Computed values

rhombohedral Ba2NI (R-3m) | PBE | mean electron effective mass 0.57 m_e
BaCaTi2O6 (Fm-3m), +1.5% biaxial strain in the (111) plane | PBEsol (remark: doubtful: the result may have an error that comes from the set-up or the analysis) | mean electron effective mass 0.56 m_e